According to DFT-LDA, trigonal CrBr2 in P-3m1 has a calculated band gap of 0.00 eV.

At the rev-vdW-DF2 level, monoclinic Mo4SeTe7 in Pm ((001) in-plane biaxial strain of -0.8%) shows a calculated band gap of 0.70 eV.